Computed values

GaAlSbP (space group Cm); GW (G₀W₀@PBE); theoretical electronic band gap 1.16 eV
Ru2PtNi (space group P4mm), (110) surface, 3.8 Å film; MACE-MPA-0 (machine-learned potential); γ_surf 2.35 J/m2
Al6C3N2 (space group R-3m), neutral C-site vacancy (VC) (4-fold site), 33-atom supercell, elemental reference states; r²SCAN (remark: doubtful: it includes the strain energy of another functional's geometry); formation energy 2.97 eV
NiPtGeSi(100) (space group Pmn21), 5.3 Å thick; GGA-PBEsol; mean distance to the closest neighbouring atom 2.328 Å; slab thickness d between the centres of the outermost atoms 3.539 Å; shortest interatomic distance d_min 2.278 Å
KNaMg2As2 (space group P4mm); HSEsol; theoretical largest energy gap near the Fermi level 1.651 eV; theoretical energy gap between occupied and unoccupied states 1.651 eV
LaYO3(010) (space group P21/m), 5.7 Å thick; DFT-LDA; E_vac − E_VBM 4.16 eV
hcp Al(0001), 9.4 Å thick; GGA-PBE; γ_surf 0.82 J/m2 [experiment: Al (Fm-3m): mean surface energy = 0.98 J/m²]
CuAgIn2S4 (space group P-4m2), neutral In-site vacancy (VIn), 32 atoms per supercell; GGA-PBEsol; theoretical largest energy gap near the Fermi level 0.228 eV; theoretical energy gap between occupied and unoccupied states 0.000 eV
HfVS4 (space group P2/m), 2D form, 1L; DFT-LDA; density of states within about 0.2 eV of the Fermi energy 0.551 states/eV per atom; spin polarization near EF 68.42 %; highest spin magnetic moment among all atomic sites 0.895 Bohr magnetons
Rb3NbO8 (space group I-42m), P at the O position (PO) (site 1 of 2), substitution level 1/16; GGA-PBEsol; net spin magnetic moment per cell 1 Bohr magnetons; highest spin magnetic moment among all atomic sites 0.299 Bohr magnetons
W2MoSi6 (space group C222); GGA-PBE (remark: doubtful: it includes the strain energy of another functional's geometry); heat of formation -0.33 eV per atom
ordered W0.5Mo0.5O3 (space group Pm); DFT-LDA (remark: doubtful: it includes the strain energy of another functional's geometry); heat of formation -2.27 eV per atom
luzonite-type Al0.25Ga0.75As; MACE-MPA-0 (machine-learned potential); mean atomic volume 23.6 Å^3/atom
TaMoS2Se2 (space group P-6m2); PBE+D3(BJ); lattice parameter a 3.290 Å; c-axis length 12.29 Å
ordered GeSe0.5S0.5, 2D form; DFT-LDA; mixing energy relative to isostructural GeSe and GeS sheets 4.427 meV per atom
ordered In0.75Ga0.25Te(100) (space group I-42m), 12.4 Å thick; PET-MAD-S 1.6 (machine-learned potential); γ_surf 0.17 J/m2
Ni (space group Fm-3m), (111) surface, 17.8 Å film; GGA-PBE; work function φ 5.11 eV [experiment: work function = 5.22 eV (fcc, single crystal, (111) face, thermionic emission)]
GeSb2SeTe3, neutral Ge-site vacancy (VGe) in a sheet, 28 atoms per supercell; GGA-PBE (remark: doubtful: the moment doesn't fit the electron count, so bands are partly filled on this k-mesh); net spin magnetic moment per cell 1.111 Bohr magnetons; highest spin magnetic moment among all atomic sites 0.201 Bohr magnetons
rutile GeO2 (space group P42/mnm), (001) surface, 4.4 Å film; HSE06@PBE; electron affinity 6.30 eV
InAlSbAs (space group P3m1), neutral In-site vacancy (VIn) (next to 4 Sb), 36 atoms per supercell; r²SCAN (remark: doubtful); net spin magnetic moment per cell 0.117 Bohr magnetons; highest spin magnetic moment among all atomic sites 0.013 Bohr magnetons
PdNiGeSi(100) (space group Pmn21), 8.4 Å thick; GGA-PBE; work function φ 4.58 eV
Cu2Zn(001) (space group Cmcm), 9.2 Å thick; GGA-PBEsol; work function φ 4.55 eV
Cd2AsPSe6, neutral Se-on-Cd antisite (SeCd) (site 2 of 2) in a sheet, 30-atom supercell, elemental reference states; r²SCAN (remark: doubtful: it includes the strain energy of another functional's geometry); formation energy 3.04 eV
In8Te2Se3S3 (space group P3m1); PBE+D3(BJ)+SOC; heat of formation -0.45 eV per atom